First-principles data

finite-field PBEsol run on β-Si3N4(0001) with 6.0 NH2 and 6.0 NH per nm², those unreacted N-H bonds that were held in place (21 per cell) around the step N-H* + HfCp(NMe2)3 → N-Hf(C5H5)(NMe2)2* + HNMe2, 1.5 nm² cell (remark: not checked against measurements; each bond is taken as a local mode) finished: total infrared stretching intensity before the reaction step, polarised perpendicular to the surface = 231 km/mol